Simulation summary

WPt2Ni in P4/mmm was studied in WC, where its density of states within about 0.4 eV of the Fermi level equals 1.349 states/eV per atom.
Within LAK, BaSrMg4Ag6 in P6/mmm (+4.5% biaxial strain in the (10-10) plane) is found to have a density of states within about 0.4 eV of the Fermi level of 0.440 states/eV per atom.